First-principles data

Q: What does r2SCAN give for Sr3La5Mn4Ta4O24 in P1?
A: The largest local moment is 4.17 Bohr magnetons, the μ0M is 0.20 T and the min(E_non-FM) − EFM is -3 meV per magnetic atom.

Q: What does r2SCAN give for Fe8Ga in I4/mmm?
A: The mean atomic volume is 12 Å3/atom.

Task: estimate the r2SCAN result for ZrCo2Be2 in C2/m.
Answer: mean atomic volume 12 Å3/atom

Q: What does optB86b-vdW give for NbTe2I2 in C2/m?
A: The magnetization M is 0.0 μB per atom.

Q: What does HSE06 give for ZrIrAl in Pnma?
A: The calculated density is 9.98 g/cm3 and the energy above the convex hull of competing phases is -11 meV atom⁻¹.

Q: What does r2SCAN give for Ca13Cd4O17 in P4/mmm?
A: The mean atomic volume is 14 Å3/atom.

Q: What does r2SCAN give for CsBe2Al7V2O18 in R-3m?
A: The computed direct gap Eg^dir is 3.22 eV.

Task: estimate the r²SCAN+rVV10 result for BiO2 in P4/m.
Answer: magnetization M 0.0 μB per atom

Q: What does r²SCAN+U give for Li2PbW2TeO12 in P2/c?
A: The magnetization M is 0.0 μB per atom.

Task: estimate the HSE06 result for normal spinel Mg2TiO4 in Fd-3m.
Answer: magnetization M 0.0 μB per atom

Task: estimate the r²SCAN+rVV10 result for Bi2SF4 in P-3m1.
Answer: magnetization M 0.0 μB per atom

Q: What does HSE06 give for SrHfTeO6 in P312?
A: The computed direct gap Eg^dir is 4.79 eV and the computed band gap with SOC is 4.66 eV.

Q: What does r2SCAN give for a Mo3IrZn(100) slab in Cmmm?
A: The r2SCAN-calculated energy of nondissociative adsorption of CH4 is -0.12 eV.

Task: estimate the HSE06 result for PbMn2O6 in P-31m.
Answer: computed energy band gap 2.2 eV

Task: estimate the r²SCAN+rVV10 result for the (1-22) surface of Y6Mg3O2N2Se6F2 in P-1.
Answer: E_surf 0.8 J/m^2

Task: estimate the r2SCAN result for interstitial He in Zr2CO in C2/c (remark: in a cell of 16 atoms).
Answer: Eb of one added He atom -2.72 eV and effective volume of one added helium atom 6.4 Å^3

Q: What does r2SCAN give for BiRh4Te7 in R3?
A: The calculated density is 9.09 g/cm3, the cohesive energy is 3.75 eV per atom and the density of states at the Fermi level is 0.68 per eV per atom.

Q: What does GW (G0W0 from r²SCAN) give for Ca6Ga2As2Se5 in R-3m (start: r²SCAN)?
A: The computed energy band gap is 1.3 eV.

Q: What does r2SCAN give for Ta2In2C in P63/mmc?
A: The formation energy per atom is -0.4 eV per atom.

Q: What does r2SCAN give for Na3LiMo6Se8 in R-3?
A: The mean atomic volume is 21 Å3/atom.

Task: estimate the r2SCAN result for NaCu4Rh8O16 in P-6m2.
Answer: B0 67 GPa

Task: estimate the r2SCAN result for SrRu2O6 in P-31m.
Answer: elongation of the equilibrium crystal shape 1, particle flatness (Wulff model) 1.23, average surface energy of the equilibrium crystal shape 0.90 J/m^2 and formation energy of a 5 nm nanoparticle -1.566 eV per atom

Task: estimate the r²SCAN+rVV10 result for CsIr4Al3Ge in P4/nmm.
Answer: calculated density 10.83 g/cm3, energy above the convex hull of competing phases 66 meV atom⁻¹, cohesive energy 5.88 eV per atom and density of states at the Fermi level 0.25 per eV per atom

Task: estimate the HSE06 result for Sr2SiO4 in Pnma.
Answer: computed energy band gap 5.2 eV

Q: What does HSE06 give for AgCuZnSiTe4 in I-4?
A: The formation energy per atom is -0.3 eV per atom.

Task: estimate the r2SCAN result for La2WO6 in I41/acd.
Answer: computed energy band gap 3.6 eV

Task: estimate the r2SCAN result for Ca2B2O5 in P-1.
Answer: shear modulus 39 GPa and Young's modulus (Y) 103 GPa

Q: What does r2SCAN give for RhSnSb in F-43m?
A: The magnetization M is 0.0 μB per atom.

Q: What does r2SCAN give for a BaFeO4(110) slab in Pnma?
A: The E_surf is 0.4 J/m^2.

Q: What does r²SCAN+rVV10 give for an antiperovskite La3PbC(211) slab?
A: The E_surf is 1.1 J/m^2.

Task: estimate the HSE06 result for CsAgHfS3 in P21/m.
Answer: computed direct gap Eg^dir 1.96 eV, computed band gap with SOC 1.90 eV, calculated density 5.43 g/cm3 and energy above the convex hull of competing phases -4 meV atom⁻¹

Task: estimate the r2SCAN result for Ni2AlSi3 in P-3m1.
Answer: computed energy band gap 0.0 eV